Calculations on the reaction Zn-O + HF → Zn-F + H-O of one molecule with one Zn-O bond in amorphous Zn2SiO4 (at one 2.01 Å bond picked for a low transition state, with the attacked Zn bonded to 4 O, and the leaving O to 1 Si and 3 Zn at angles of 106°, 112° and 113° to the bond) with r2SCAN+rVV10 (remark: this method missed its lab check on reaction energies; a learned potential made the glass; other bonds change too; the search is unsure in glasses with a metal; the molecule falls apart with no barrier; includes a lasting rearrangement of the glass) yield an energy change on reaction, starting from the free gas and the gas-free glass (negative when favoured) of -1.14 eV.
Calculations on the reaction MeCpH* → (MeCp)* + H* on Si-terminated HfSi(210) (axes b < c < a) (MeCpH: 1-methylcyclopentadiene) with rev-vdW-DF2 (remark: not checked against measurements) yield a reaction energy with each species adsorbed separately of -0.62 eV.
With RPBE//rev-vdW-DF2, we obtain for the reaction HfH(cyclo[CCHCHCHCH])CpCl* → HfHCpCl* + cyclo[CCHCHCHCH]* on Hf/N-terminated HfN(100) (remark: this method puts whole depositions too far uphill) a reaction energy with each species adsorbed separately of 0.56 eV.
Calculations on the reaction B-N + HBr → B-Br + H-N of one molecule with one B-N bond in trigonally bonded (sp²) a-BN (a single typical 1.48 Å bond between the attacked B (bound to 3 N) and the leaving N (bound to 3 B, angles to the bond 105° and 108°)) with r2SCAN+rVV10 (remark: this method missed its lab check on reaction energies; the glass is a bond-switching model) yield an energy change on reaction, starting from the free gas and the gas-free glass (negative when favoured) of 2.23 eV.
With r2SCAN+rVV10//rev-vdW-DF2, we obtain for the cleavage of one I atom from adsorbed SiCl₂I to form SiCl₂* and I* on the Sc/Si termination of ScSi(010) (axes chosen so that c < a < b) (remark: not checked against measurements) a reaction energy with each species adsorbed separately of -1.27 eV.
With optB88-vdW//rev-vdW-DF2, we obtain for AlH₃Cl* + Cu* → AlH₂Cl* + CuH* on η2-CuAl(001) (axes b < c < a) with mixed Al/Cu termination (remark: this method puts whole depositions too far uphill) a reaction energy with each species adsorbed separately of -0.24 eV.
With RPBE//rev-vdW-DF2, we obtain for the reaction Pt(CO)2* → Pt(CO)* + CO* on Pt(111) (remark: this method puts whole depositions too far uphill) a reaction energy with each species adsorbed separately of -0.13 eV.
With r2SCAN+rVV10//rev-vdW-DF2, we obtain for the reaction C2H5* → C2H4* + H* on Mo/Si-terminated tetragonal MoSi2(110) (remark: not checked against measurements) a reaction energy with each species adsorbed separately of -0.23 eV.
With HSE06-D3(BJ)//r2SCAN+rVV10 with a ωB97M-V cluster correction, we obtain for the etch step (*C)Si(OH)3 + H2O(g) → *CH + Si(OH)4(g) (H2O breaking the last Si-C back bond; once the site has reacted with 2 H2O) on (0001) face of 4H-SiC with one hydrogen atom bonded to every surface silicon atom (computational cell spanning 0.98 nm² in the surface plane) (remark: not checked against measurements; may include the relief of strain in an etched pit; on the hexagonally stacked one of this polytype's two terraces) an energy of reaction for infinitely separated reactants and products of -2.74 eV, a reaction energy before product desorption (relative to isolated reactants) of -3.32 eV and an E_des of the gaseous product of 0.58 eV.
Calculations on the reaction Co(iPr-dad)* → Co* + iPr-dad* on Co/Si-terminated CoSi2(110) (iPr-dad: 1,4-diisopropyl-1,4-diazabutadiene) with optB88-vdW//rev-vdW-DF2 (remark: this method puts whole depositions too far uphill) yield a reaction energy with each species adsorbed separately of -0.29 eV.
With rev-vdW-DF2, we obtain for the reaction Al(N(CH3)2)2(iPr-amd)* → Al(N(CH3)2)(iPr-amd)* + N(CH3)2* on Al-terminated Ni2Al3(10-11) (iPr-amd: N,N'-diisopropylacetamidinate) (remark: this method puts whole depositions too far uphill) a reaction energy with each species adsorbed separately of -0.74 eV.
Calculations on the reaction Si-O + HF → Si-F + H-O of one molecule with one Si-O bond in La₂Si₂O₇ glass (3-bond average, typical sites) with r2SCAN on r2SCAN+rVV10 geometries (remark: the same calculation in r2SCAN+rVV10 missed its lab check on reaction energies; a learned potential made the glass; the search is unsure in glasses with a metal; many such bonds gave no path; at some sites the attacked bond doesn't fully break) yield an energy change on reaction, starting from the free gas and the gas-free glass (negative when favoured) of 0.35 eV.